compound	space group	method	remark	E_form [eV atom⁻¹]
Ga5As3Sb2	Imm2	r2SCAN	-	-0.34
LaAg3Zn	Cm	rev-vdW-DF2	doubtful: it includes the strain energy of another functional's geometry	-0.22
NaBiSeTe	R3m	PBEsol	-	-0.62
ZrPd2Si2	I4/mmm	PET-OMAD-S (machine-learned potential)	-	-0.88
CaYIr4	F-43m	LDA	doubtful: it includes the strain energy of another functional's geometry	-0.64
ZrAl2Mn3	P4/mmm	r2SCAN	-	-0.23
KCd2InSe2S2	Fmm2	r2SCAN+D3(BJ)	doubtful: it includes the strain energy of another functional's geometry	-0.90
Os2B3	P6_3/mmc	PBEsol	-	-0.27